PBE run on (0001)-oriented Sn surface [P6₃/mmc], 7.7 Å film, hydrogen-capped finished: electron affinity = 4.64 eV